{"compound": "B on C's site near the interface of SiO2 on the polar faces of 4H-SiC", "system": "1.3 Å into the 4H-SiC from interface 1, the Si face, (0001), of 4H-SiC against SiO2", "method": "TASK", "remark": "one site in one model; shallow levels aren't counted", "stable charge state q at EF = EV (4H-SiC) [e]": 0.00, "lowest-formation-energy charge state at the 4H-SiC conduction band minimum [e]": -1}